First-principles data

crystal & space group & system & theory & remark & result \\
\hline
orthorhombic ZrTi$_5$Co$_4$Si$_6$ & Amm2, No. 38 & - & HSE06 hybrid DFT & - & ΔE$_f$ -0.7 eV/atom \\
orthorhombic TaSi & Pnma, No. 62 & - & HSE06 hybrid DFT & - & average volume per atom 15 Å³/atom \\
ScV2 & I4/mmm & - & OFR2 & - & density of states within about 0.2 eV of the Fermi energy 0.906 states/eV per atom; mean carrier speed at the Fermi energy 2.845 10⁵ m/s \\
monoclinic MgCd$_3$Se$_2$Te$_2$ & Cm, No. 8 & - & PET-OMat-S (machine-learned potential) & - & ΔE$_f$ -0.7 eV/atom \\
ZrSe2 & R-3m & - & PET-MAD-S 1.6+D3(BJ) (machine-learned potential) & - & compression modulus 35 GPa \\
tetragonal BaSrCd$_2$Cr$_4$O$_{16}$ & P$\bar{4}$m2, No. 115 & - & HSE06 hybrid DFT & doubtful: the cell and its end members may not have kept one structure & excess enthalpy over a mechanical mixture of I$\bar{4}$m2 SrCdCr$_2$O$_8$ and I$\bar{4}$m2 BaCdCr$_2$O$_8$ 3.592 meV atom⁻¹ \\
trigonal Ru$_3$CuAl$_2$(11$\bar{2}$0) surface & P$\bar{3}$m1, No. 164 & d$_{slab}$ = 8.4 Å & TM & - & density of states within about 0.2 eV of the Fermi energy 1.079 states/eV per atom \\
tetragonal Sc$_5$Ru$_4$Au(110) surface & P4/mmm, No. 123 & d$_{slab}$ = 9.1 Å & r2SCAN+SOC & - & work function 4.0 eV \\